DFT (PBE) gives the strontium zinc manganese arsenide Sr2ZnMnAs3 in C2/m a lattice constant a of 16.26 Å, a lattice constant b of 4.223 Å, a lattice constant c of 12.16 Å and a β of the conventional cell of 124.2 °.
DFT (PBE) gives AuAg2In in P3m1 a resistivity times mean free path, ρλ (in the basal plane) of 12.05 10⁻¹⁶ Ω m² and a resistivity times mean free path, ρλ (along c) of 12.87 10⁻¹⁶ Ω m².